First-principles data

Calculations on Ba3Bi2O6 [I4/mmm] with GW (G0W0@HSE06) yield a calculated band gap of 1.67 eV.
Calculations on LaAg2BS4 [I-42m] with r2SCAN yield a density of 5.27 g/cm³, an energy above competing phases of 29 meV/atom and a cohesive energy of 4.45 eV/atom.